First-principles data

PBEsol predicts that an ultrathin sheet of ordered ZrSe1.75S0.25 (cell parameters taken from Mo4Se7S) has an average nearest-neighbour interatomic distance of 2.547 angstrom, a thickness between the outermost atoms of 3.707 angstrom and a mean Zr-site bond distance (CN = 6) of 2.620 angstrom. PBE predicts that GeSn2N4 (space group P21/m) (remark: doubtful) has a hole eff. mass (directional harmonic avg.) of 5.637 m₀. PBEsol predicts that TaNb2VO10 (space group Pm) (-1.5% uniaxial strain along [100]) has a maximum first-shell Ta–neighbour separation r_max of 2.172 angstrom and an average transverse strain of 0.281 %. PBE predicts that HfZrO4 (space group R-3m) has a volume of 11.0 Å3/atom. PBEsol gives O3 Pb1 Rb2 (space group Cmcm, orthorhombic) (remark: doubtful) a hole eff. mass (directional harmonic avg.) of 2.269 m₀. revTPSS predicts that Ca1 Cl6 Pb1 Sn1 (space group P312, trigonal) has a conduction-band effective mass of 0.64 m₀. PBE predicts that ordered Hf0.8Zr0.2O2 (space group C2/m, monoclinic) (remark: doubtful: it includes the strain energy of another functional's geometry) has an E_f of -3.37 eV/atom. PET-OMAD-S (machine-learned potential) gives ordered PdGe0.5Si0.5 (space group Pmn21, orthorhombic) ((010) biaxial strain, ε = -3%) an energy relative to the unstrained structure of 15.77 meV per atom and a mean biaxial stress (tension positive) of -5.735 GPa. RPBE gives Ba2 Fe1 Nb1 O6 (space group P4/mmm, tetragonal) (P4/mmm-ordered, unlike-pair fraction 67%) a magnetic moment per atom of 0.48 μB/atom. PET-OMat-S (machine-learned potential) gives Nb1 O8 Ta1 Zr2 (space group P-4m2, tetragonal) (at a pressure of 5 GPa) a volume of 10.8 Å3/atom. PBEsol gives Sc2InAlN4 (space group I-4m2) (+1.6% biaxial strain in the (100) plane, other dimensions held) a calculated E_g^dir of 1.522 eV. PBEsol gives L12 MgAg3 an average DOS within approximately ±0.2 eV of the Fermi level of 0.283 states/eV per atom, an average v_F of 12.68 10⁵ m/s, a G_VRH of 32.74 GPa, a VRH Young's modulus of 88.15 GPa, an elastic stiffness constant C11 of 117.8 GPa and an elastic stiffness constant C12 of 84.35 GPa.